Simulation summary

| formula | symmetry | theory | hole mass (harmonic mean over directions) [m_e] |
|---|---|---|---|
| IrTe6Br3 | #167 | rev-vdW-DF2 | 0.642 |